We ran PET-OMAD-S (machine-learned potential) on LuCo$_3$B$_2$ (#191) and found that its elastic tensor component C$_{44}$ is 120.7 GPa, its highest Gamma-point phonon wavenumber of the calculated cell is 698.1 cm^-1, its Hill-averaged Poisson ratio is 0.273, its v$_L$ (polycrystal) is 6.083 km/s, its transverse acoustic velocity v$_T$ in polycrystalline form is 3.397 km/s and its Θ$_D$ (elastic) is 518.6 K. Measurements on it find a Debye temperature of 476 K (calorimetric, specific heat).